Ti2GeO6 (C2)
functional: PBEsol
enthalpy of formation: -2.6 eV per atom

SnGe2SiO8 (Pm)
functional: rVV10
remark: doubtful: it includes the strain energy of another functional's geometry
enthalpy of formation: -1.9 eV per atom

Ca8BiSb3O2 (Amm2)
functional: PBE
enthalpy of formation: -1.6 eV per atom

HfZrS2Se2 (Cm)
functional: MACE-MPA-0+D3(BJ) (machine-learned potential)
enthalpy of formation: -1.5 eV per atom